First-principles data

Formula  System  Method  Remark  Result
reactant complex of the gas-phase abstraction SiH(N(CH3)2)3 + Cl → SiH(N(CH2)(CH3))(N(CH3)2)2 + HCl  doublet spin state  ωB97X-D3(BJ)  -  integrated spin density on the atoms of reactant 1 0.49
Sb at the Σ13 (320)[001] STGB in fcc Cu  areal solute density 1/0.69 nm⁻²  RPBE  only its sign in r2SCAN was checked against measurements  free-surface minus interface segregation energy per solute atom (Rice-Wang, negative = embrittling), with the most stable site on either fracture surface -1.04 eV